DFT results

## LaGaTeSe (Pm, no. 6), 2 + 2 superlattice
Hartree-Fock results
onset of strong absorption (10 per μm): 6.806 eV
reflectance at 589 nm: 18.14 %
refractive index at 589 nm: 2.483
extinction coefficient at 589 nm: 0.000
refractive index at 193 nm: 3.502
extinction coefficient at 193 nm: 0.000

## orthorhombic HgO
HSE06+D3(BJ) results
onset of strong absorption (10 per μm): 3.550 eV
reflectance at 589 nm: 17.45 %
refractive index at 589 nm: 2.435
extinction coefficient at 589 nm: 0.000
refractive index at 193 nm: 2.175
extinction coefficient at 193 nm: 1.336
measured: refractive index = 2.37 (yellow)